## amorphous HfO2 film between (111)-oriented platinum electrodes, Pt atom (bonded to 9 Pt at 2.72 to 2.85 Å; in the electrode's outer plane) in a stack
r2SCAN ΔSCF results
remark: atoms' shifts narrowly missed their lab check; one small model of the interface; the stack has a lower, rebuilt form
core-level Pt 4f binding-energy shift (relative to the mean line inside the electrode): -0.20 eV